compound	space group	case	theory	remark	initial-state Mo 3d binding-energy shift from the perfect crystal (mean over 2 atoms 1.8 Å from the defect's centre) [eV]	initial-state Mo 3d binding-energy shift from the perfect crystal (one atom 1.9 Å from the defect's centre) [eV]	initial-state S 2p binding-energy shift from the perfect crystal (mean over 11 atoms 3.5 Å from the defect's centre) [eV]
molybdenite (molybdenum disulfide)	P63/mmc	complex formed by C replacing S and C replacing S (C_S–C_S), 2H stacking, cell parameters taken from experiment, defect charge -2	r2SCAN meta-GGA	such values missed their lab check, which had only other elements	-1.28	-1.28	-0.93